{"compound": "clean copper (100) surface", "system": "ordered monolayer of the sulfonic acid C12H26O3S (R-SO3H → RSO3* + ½ H2, R = dodecyl)", "method": "optB88-vdW on rev-vdW-DF2 geometries", "remark": "not checked against measurements; a small difference, which magnifies errors", "reaction energy per added molecule (on going from 3.94 to 4.51 per nm², negative if favourable) [eV]": -3.4, "reaction energy per added molecule (on going from 4.51 to 5.26 per nm², negative if favourable) [eV]": -1.1}
{"compound": "HfAl2O5 (amorphous)", "system": "one H2O molecule", "method": "transition-state theory on PBE0-D3(BJ) on r2SCAN+rVV10 geometries", "remark": "not checked against measurements; a learned potential made the glass; may hold only below about 10^-1 Pa; for the intact gas, which may also react with the glass; may be too low, as a cell with no path isn't counted; uncertain by an order of magnitude or more; a real film may be far more permeable; in some cells the gas reacts beyond the saddle", "log10 of the permeability in mol/(m s Pa) (dilute gas, 25 °C, median over 2 cells)": -46.0}
{"compound": "α-cristobalite SiO2(101) with 4.9 single silanols per nm²", "system": "loss peak (mostly the bend of OH bonded to Hf and Si) in the infrared difference spectrum (after less before, reacting groups only, field normal to the surface, 20 cm-1 line width) of the step O-HfCl3* + N2H4 → O-HfCl2(NHNH2)* + HCl (earlier: HfCl4 binds at O-H and loses Cl as HCl), 1.6 nm² cell", "method": "r2SCAN+rVV10", "remark": "such values missed their lab check in r2SCAN+rVV10; the product may have lower forms", "harmonic wavenumber [cm-1]": 1136}
{"compound": "CH2CHCH2O* dissociation to CH2CHCH2* + O* at the (0001) surface of ruthenium", "method": "harmonic transition-state theory on r2SCAN+rVV10//rev-vdW-DF2", "remark": "the same calculation in rev-vdW-DF2 missed its lab check on barriers", "log10 of the forward rate constant in s⁻¹ (200 °C)": 6.3, "log10 of the forward rate constant in s⁻¹ (300 °C)": 7.6, "log10 of the forward rate constant in s⁻¹ (400 °C)": 8.5, "log10 of the backward rate constant in s⁻¹ (300 °C, per site at unit coverages)": -3.1}
{"compound": "single-atom Bi on a free-standing graphene monolayer with a 4-atom vacancy (central C + 3 first neighbours)", "system": "at the saddle point for penetration through the sheet", "method": "r2SCAN+rVV10", "distance from the sheet's mid-plane [Å]": 0.02, "Bader charge of Bi [e]": 1.02, "Hirshfeld moment of Bi [μB]": 0.21, "net spin moment [μB]": 3, "shortest Bi-C distance [Å]": 2.12, "deformation energy of the sheet [eV]": 4.19}
{"compound": "amorphous Ga-Zn oxide (Ga:Zn = 1:1)", "system": "O atom (of those within 4 Å) whose 1s level changes most at an O vacancy (charge 0)", "method": "LAK on r2SCAN geometries", "remark": "such values missed their lab check; a learned potential made the glass", "size of the quadrupole coupling C_Q of ¹⁷O (mean over 8 sites) [MHz]": 4.10, "size of the quadrupole coupling C_Q of ¹⁷O (lowest of 8 sites) [MHz]": 2.51, "size of the quadrupole coupling C_Q of ¹⁷O (highest of 8 sites) [MHz]": 5.97, "scatter (1σ) of the size of the quadrupole coupling C_Q of ¹⁷O (over 8 sites) [MHz]": 1.23}
{"compound": "(0001)-oriented 4H-SiC in which every outermost silicon atom carries one hydrogen atom", "system": "etch step (*C)3SiH + CF3(g) → (*C)3Si• + CHF3(g) (CF3• taking H), 0.98 nm² supercell", "method": "r2SCAN+rVV10", "remark": "on the hexagonally stacked one of this polytype's two terraces", "highest occupied level of the slab (after the step, with any gaseous product gone, relative to vacuum) [eV]": -5.36, "lowest unoccupied level of the slab (after the step, with any gaseous product gone, relative to vacuum) [eV]": -3.63, "change in the cell's outward dipole (after the step, with any gaseous product gone, from the surface before the step) [e Å]": -0.01}
{"compound": "Ta,N-codoped t-HfO2 (P42/nmc) with 12.5% Ta on the cation sublattice and 6.25% N on the anion sublattice", "system": "zero external stress, random alloy modelled by one Hf28Ta4O60N4 SQS", "method": "DFT (PBEsol)", "remark": "the same calculation in r2SCAN+rVV10 missed its lab check; the tetragonal cell is distorted, and is tetragonal only on average", "energy relative to the polar Pca21 phase [meV per formula unit]": 59.2}
{"compound": "RhCp adsorbed on Rh(111)", "method": "rev-vdW-DF2", "remark": "this method missed its lab check", "formation energy (against Rh(s), CH4(g) and H2(g)) [eV]": 5.08}
{"compound": "hydroxylated monoclinic HfO2(-111), with 2.3 terminal OH and 2.3 bridging OH per nm²", "system": "C atom (in C7H12HfNO; bonded to 3 H and N; one of 2 alike) of the adsorbed product of the step O-Hf(C5H5)(NMe2)2* + H2O → O-Hf(C5H5)(NMe2)(OH)* + HNMe2 (earlier: HfCp(NMe2)3 binds at O-H and loses NMe2 as HNMe2), coverage 0.76 per nm²", "method": "HSE06 ΔSCF on r2SCAN+rVV10 geometries", "remark": "its lab check passed, but had no case like this; the product may have lower forms", "core-level C 1s binding energy (from the vacuum level of the adsorbate-free surface, calibrated to one measured line) [eV]": 290.20}
{"compound": "COH* → OH* + C* on Si-terminated tetragonal WSi2(112)", "method": "optB88-vdW//rev-vdW-DF2", "remark": "the same calculation in rev-vdW-DF2 missed its lab check; the surface itself rearranges", "activation barrier from the adsorbed reactant [eV]": 0.90}
{"compound": "gallium zinc oxide (amorphous, 1 Ga per 2 Zn)", "system": "Zn atom (neighbours O at 1.88, 1.96 and 1.98 Å; nearest metal Zn at 2.74 Å; 2.07 Å from the defect) at an O vacancy (charge +1; the missing O was bonded to 1 Ga and 2 Zn; nearest metals Ga at 1.8 Å, Zn at 2.1 Å, Zn at 2.3 Å, Zn at 3.2 Å and Ga at 3.4 Å)", "method": "HSE06 on r2SCAN geometries", "remark": "a learned potential made the glass; it may ionize in a larger cell; this form is never the stable one in HSE06", "net s spin on the atom (in its PAW sphere) [electrons]": 0.022, "net p spin on the atom (in its PAW sphere) [electrons]": 0.021, "net d spin on the atom (in its PAW sphere) [electrons]": 0.007}
{"compound": "a C dangling bond (backed by three Si) with B in place of the C near the interface of SiO2 on the polar faces of 4H-SiC", "system": "0.9 Å into the 4H-SiC from interface 2, the C face, (000-1), of 4H-SiC against SiO2", "method": "r2SCAN meta-GGA", "remark": "one site in one model; the same calculation in HSE06 missed its lab check", "transition level above valence band of 4H-SiC (+1/0) [eV]": 0.00, "transition level above valence band of 4H-SiC (0/-1) [eV]": 1.80}
{"compound": "amorphous In-Ga-Zn oxide (In:Ga:Zn = 2:1:1)", "system": "O atom (bonded to 1 In, 1 Ga and 1 Zn at 1.83 to 2.17 Å), defect-free, quenched sample 7", "method": "HSE06 on r2SCAN geometries", "remark": "such values missed their lab check; a learned potential made the glass", "quadrupole coupling C_Q of ¹⁷O [MHz]": 5.29}
{"compound": "the gas-phase dissociative ionization e⁻ + InHBr → InBr + H⁺ + 2 e⁻", "method": "r2SCAN-D4//ωB97X-D3(BJ)", "remark": "not checked against measurements", "thermochemical threshold energy at 0 K [eV]": 14.55}
{"compound": "amorphous In-Ga-Zn-O (In:Ga:Zn = 2:1:3)", "system": "O atom (neighbours Zn at 2.02 Å (which has 4 O), Zn at 2.04 Å (4 O), In at 2.12 Å (5 O), Zn at 2.21 Å (5 O); 2.69 Å from the defect) at an O vacancy (charge +2; the missing O was bonded to 2 In and 1 Zn; nearest metals Zn at 2.1 Å, In at 2.2 Å, In at 2.3 Å, In at 3.3 Å and Zn at 3.5 Å)", "method": "LAK ΔSCF on r2SCAN geometries", "remark": "not checked against measurements; a learned potential made the glass; without the cell's charged background, about 0.2 eV higher per unit of positive charge", "core-level O 1s binding-energy shift (relative to its element's mean in the defect-free film) [eV]": 0.03}